DFT-r2SCAN gives the Co(Fe) (q = 0) defect in FeCoPt2 (I4/mmm) (32-atom supercell, referenced to the pure elements) a defect formation energy of 0.59 eV.
DFT (LDA) predicts that the S(Te) (q = 0) defect (site 2 of 3) in WMo3S2Te6 (Pmm2) (24-atom supercell, referenced to the pure elements) (remark: doubtful: it includes the strain energy of another functional's geometry) has a defect formation energy of -0.74 eV.
DFT-r2SCAN gives a neutral Fe vacancy in La2Fe2GeSi (P4mm) (24-atom cell, from the pure elements) a defect formation energy of 0.47 eV.
DFT-r2SCAN gives the V(Al) (q = 0) defect (next to 4 P) in Ga3Al3P4As2 (Cm) (36-atom supercell, referenced to the pure elements) a defect formation energy of 5.21 eV.
DFT-r2SCAN predicts that the Ni(Cu) (q = 0) defect in Ni2CuAl2 (R3m) (35-atom supercell, referenced to the pure elements) has a defect formation energy of -0.19 eV.
DFT-PBEsol gives the Ga(Ru) (q = 0) defect in RuPdGa2 (Fm-3m) (32-atom supercell, referenced to the pure elements) a defect formation energy of 1.45 eV.
DFT-r2SCAN gives the V(Mo) (q = 0) defect in TiMoN2 (P63/mmc) (32-atom supercell, referenced to the pure elements) a defect formation energy of 2.39 eV.
DFT-PBEsol predicts that the Hf(Sc) (q = 0) defect in ScHfZr2N4 (P2/m) (32-atom supercell, referenced to the pure elements) has a defect formation energy of 0.56 eV.